Computed values

We ran AM05 on CdNa₂GeTe₂Se₂ (C2) and found that its mh* (harmonic average over directions) is 1.568 mₑ.
We ran r2SCAN+D3(BJ) on Sr2K3TlO4 (Cm) (remark: doubtful) and found that its mh* (harmonic average over directions) is 2.414 mₑ.
When TaTlNa₂Se₄ (I4̄2m) is calculated with r2SCAN+D3(BJ)-ATM, the mh* (harmonic average over directions) is 0.703 mₑ.
We ran SOGGA on KNaZn2As2 (P-3m1) and found that its mh* (harmonic average over directions) is 0.095 mₑ, its GH is 26.40 GPa, its Hill-averaged Young's modulus is 64.27 GPa, its second-order elastic constant C11 is 123.7 GPa and its second-order elastic constant C12 is 39.01 GPa.
When HgK₂SiS₃Se (Cm) is calculated with PBEsol+D3 (remark: doubtful), the mh* (harmonic average over directions) is 1.320 mₑ.
When MoAl₂Ba₃O₉ (P3̄m1) is calculated with r²SCAN (remark: doubtful: two programs disagree under PBEsol), the mh* (harmonic average over directions) is 1.333 mₑ.
When Pb₃SnBa₂O₆ (P1) is calculated with BEEF-vdW (remark: doubtful), the mh* (harmonic average over directions) is 1.138 mₑ.
We ran vdW-DF-cx on ordered Mg₀.₂₅Cd₀.₅Zn₀.₂₅Se (Pmm2) and found that its mh* (harmonic average over directions) is 0.281 mₑ.
When RhTiLiGe (F4̄3m) is calculated with LMBJ (remark: doubtful), the mh* (harmonic average over directions) is 0.972 mₑ.
We ran GGA-PBEsol on ordered Cd₀.₂Hg₀.₂Zn₀.₆S₀.₆Te₀.₄ (Cm) (remark: doubtful: the gap is so narrow that the bands may be inverted) and found that its mh* (harmonic average over directions) is 0.390 mₑ.
When PdIn2F6 (Fm-3m) is calculated with TASK, the mh* (harmonic average over directions) is 1.879 mₑ.
When LaPtBiO6 (P312) is calculated with GGA-PBEsol (remark: doubtful), the mh* (harmonic average over directions) is 1.904 mₑ.